| Crystal | Space group | Case | Functional | Remark | Result |
|---|---|---|---|---|---|
| β-gallium sesquioxide | - | Li incorporated on the Ga sublattice (LiGa), charge 0, at a 4-fold site of Ga, Cs symmetry, atom: the defect's Li, with 4 O as neighbours | HSE06 at r²SCAN's lattice | - | Einstein frequency along the stiffest axis (all other atoms fixed) 558 cm-1 |
| cubic boron nitride | - | Si incorporated on the B sublattice complexed with O incorporated on the N sublattice (SiB–ON), charge 0, Cs symmetry, atom: the defect's O, with 2 B and 1 Si as neighbours | DFT-r2SCAN | - | Einstein frequency along the stiffest axis (all other atoms fixed) 860 cm-1; ν̃_E (intermediate-stiffness axis, all other atoms fixed) 830 cm-1; Einstein wavenumber along the softest principal axis (all other atoms fixed) 538 cm-1 |
| w-aluminium nitride | - | P incorporated on the Al sublattice (PAl), charge 0, C3v symmetry, atom: the defect's P, with 3 N as neighbours | RPBE at r²SCAN's lattice | - | Einstein frequency along the stiffest axis (all other atoms fixed) 460 cm-1 |
| 3C-carborundum | F-43m | Si vacancy complexed with N incorporated on the C sublattice (VSi–NC), 3C polytype, charge -1, C3v symmetry, atom: the defect's N, with 3 Si as neighbours | DFT-r2SCAN | - | Einstein frequency along the stiffest axis (all other atoms fixed) 747 cm-1; ν̃_E (intermediate-stiffness axis, all other atoms fixed) 745 cm-1; Einstein wavenumber along the softest principal axis (all other atoms fixed) 470 cm-1 |
| zinc blende ZnSe | - | Li incorporated on the Zn sublattice complexed with Li incorporated on the Zn sublattice (LiZn–LiZn), charge 0, Cs symmetry, atom: the defect's Li with the shorter distance to its nearest Se, with 4 Se as neighbours | DFT-r2SCAN | - | Einstein frequency along the stiffest axis (all other atoms fixed) 490 cm-1; ν̃_E (intermediate-stiffness axis, all other atoms fixed) 414 cm-1; Einstein wavenumber along the softest principal axis (all other atoms fixed) 180 cm-1 |
| HfZrO4 (hafnium zirconate) | Pc | N incorporated on the O sublattice complexed with Ga incorporated on the Hf sublattice (NO–GaHf), polar orthorhombic phase, Hf and Zr in alternate (001) planes, charge +3, at a 3-fold site of O, C1 symmetry, atom: the defect's N, with 2 O and 1 Ga as neighbours | DFT-r2SCAN | further local modes may be missing | Einstein frequency along the stiffest axis (all other atoms fixed) 986 cm-1; ν̃_E (intermediate-stiffness axis, all other atoms fixed) 797 cm-1; Einstein wavenumber along the softest principal axis (all other atoms fixed) 368 cm-1 |
| diamond-cubic germanium | Fd-3m | C–vacancy pair (VGe–CGe), at the measured lattice, charge -2, C3v symmetry, atom: the defect's C, with 3 Ge as neighbours | DFT-r2SCAN | - | Einstein frequency along the stiffest axis (all other atoms fixed) 616 cm-1; ν̃_E (intermediate-stiffness axis, all other atoms fixed) 616 cm-1; Einstein wavenumber along the softest principal axis (all other atoms fixed) 269 cm-1 |
| bixbyite yttrium sesquioxide | - | H in an interstitial position complexed with Hf incorporated on the Y sublattice (H_{i}–Hf_{Y}), charge 0, C1 symmetry, atom: the defect's H, with 4 Y and 6 O as neighbours | DFT-r2SCAN | - | Einstein frequency along the stiffest axis (all other atoms fixed) 1158 cm-1; ν̃_E (intermediate-stiffness axis, all other atoms fixed) 1096 cm-1; Einstein wavenumber along the softest principal axis (all other atoms fixed) 918 cm-1 |